DFT results

Q: What does r²SCAN give for a Ge_Ga center (site 2 of 6) in Ga6PSb5 in Pm, #6 (1 in 12)?
A: The a-axis length is 7.359 angstrom, the cell parameter along the b axis is 4.322 angstrom, the length of lattice vector c is 10.36 angstrom, the average distance from the dopant site to its 4 nearest neighbors is 2.639 angstrom and the relative change in volume per atom is 0.684 %.

Task: estimate the r²SCAN result for an Ag_Rh center (site 2 of 3) in W4Rh5Zn intermetallic in P4/mmm, #123 (20% Ag).
Answer: a-axis length 2.762 angstrom, length of lattice vector c 19.29 angstrom, average distance from the dopant site to its 12 nearest neighbors 2.877 angstrom and relative change in volume per atom 2.407 %

Task: estimate the HSE result for Cl substituting for O (site 1 of 2) in Ca2VO3 in Immm (1 in 24).
Answer: a-axis length 3.295 angstrom, cell parameter along the b axis 4.711 angstrom, length of lattice vector c 9.800 angstrom, average distance from the dopant site to its 6 nearest neighbors 2.525 angstrom and relative change in volume per atom 2.838 %

Q: What does GGA-PBEsol give for ScBi3S6 in R-3?
A: The a-axis length is 11.57 angstrom and the length of lattice vector c is 13.27 angstrom.

Task: estimate the r²SCAN result for a Cd_Ti center (7-fold site) in Ti5Se4 (titanium selenide) in I4/m, #87 (1 in 15).
Answer: a-axis length 9.704 angstrom, length of lattice vector c 3.571 angstrom, average distance from the dopant site to its 7 nearest neighbors 2.788 angstrom and relative change in volume per atom 2.657 %

Q: What does r²SCAN give for Pt substituting for Ni in Ni3N in P6322 (1 in 18)?
A: The a-axis length is 4.609 angstrom, the length of lattice vector c is 4.273 angstrom, the average distance from the dopant site to its 2 nearest neighbors is 2.079 angstrom and the relative change in volume per atom is 2.661 %.

Q: What does r²SCAN give for BaMo6Te6 (barium molybdenum telluride) in P-6, #174?
A: The a-axis length is 9.592 angstrom and the length of lattice vector c is 4.604 angstrom.

Task: estimate the GGA-PBEsol result for Fe substituting for Mn in Zr2TiMnS6 in R3 (1 in 4).
Answer: a-axis length 6.131 angstrom, length of lattice vector c 17.35 angstrom, average distance from the dopant site to its 6 nearest neighbors 2.446 angstrom and relative change in volume per atom -0.646 %

Q: What does r²SCAN give for a Sb_Hg center in Cd3HgS2Te2 in Amm2, #38 (1 in 4)?
A: The a-axis length is 4.408 angstrom, the cell parameter along the b axis is 9.069 angstrom, the length of lattice vector c is 12.19 angstrom, the average distance from the dopant site to its 4 nearest neighbors is 2.836 angstrom and the relative change in volume per atom is 0.942 %.

Task: estimate the r²SCAN result for V5Co intermetallic in Cmmm, #65.
Answer: a-axis length 2.945 angstrom, cell parameter along the b axis 12.33 angstrom, length of lattice vector c 4.149 angstrom, theoretical density 6.914 g/cm³, average nearest-neighbor distance 2.507 angstrom and closest atom–atom distance 2.495 angstrom

Q: What does r²SCAN+D3(BJ) give for a Mg_Nb center in 2H-niobium diselenide (1 in 8)?
A: The a-axis length is 3.478 angstrom, the length of lattice vector c is 12.90 angstrom, the average distance from the dopant site to its 6 nearest neighbors is 2.687 angstrom and the relative change in volume per atom is 1.250 %.

Task: estimate the r²SCAN+rVV10 result for CoSI in C2/m, #12.
Answer: a-axis length 12.83 angstrom, cell parameter along the b axis 3.496 angstrom, length of lattice vector c 6.154 angstrom, theoretical density 5.535 g/cm³, average nearest-neighbor distance 2.333 angstrom and angle β between the conventional lattice vectors a and c 108.6 degrees